compound & symmetry & system & method & calculated smallest valence-to-conduction band gap at the same k-point [eV] \\
\hline
tetragonal Pb1 S3 Ti1 & No. 99 & - & rSCAN & 0.912 \\
MgCd3Te4 & R3m & - & DD-RSH-CAM & 2.162 \\
trigonal As2 O6 Ra1 & No. 162 & - & HSE06 & 5.467 \\
PoGa2S4 & I4/m & +3.6% biaxial strain in the (001) plane & vdW-DF-cx & 1.983 \\
monoclinic Bi1 Mg4 N6 P1 & No. 8 & - & AM05 & 1.674 \\
MgHg2Zn5Te8 & P3m1 & - & HSE06 & 1.157 \\
YGaCO & R-3m & - & HSE06 & 2.629 \\
cubic Ag1 Br6 Fr2 Lu1 & No. 225 & +0.75% uniaxial strain along [110] & rVV10 & 3.100 \\
monoclinic B1 Ga2 In1 N3 P1 & No. 8 & - & MGGAC & 0.564 \\
trigonal Bi1 Br6 K1 Sr1 & No. 149 & - & PBEsol & 3.587 \\
orthorhombic Al2 Ba1 Se4 & No. 66 & - & HSE06 & 4.133 \\
monoclinic ordered Sn0.5Ge0.5Se0.75Te0.25 & No. 6 & +4.5% uniaxial strain along [010] & DD-RSH-CAM & 0.935 \\